First-principles data

## a-InGaZnO4, O atom (bonded to 2 Ga and 1 Zn; 2.97 Å from the defect) at interstitial H (charge -1; as H on metal; nearest metals Zn at 1.7 Å, Ga at 1.7 Å, Ga at 3.1 Å, In at 3.4 Å and In at 3.4 Å)
r2SCAN results
remark: not checked against measurements; a learned potential made the glass; usually not the lowest form at this charge; includes a lasting rearrangement of the glass; without the cell's charged background, about 0.2 eV higher per unit of positive charge; with the core hole its sign may differ
initial-state O 1s core-level shift (CLS) from the mean O binding energy in the defect-free film: -0.12 eV
ΔE_B(O 1s, initial state) with respect to the same site in the defect-free cell: -0.14 eV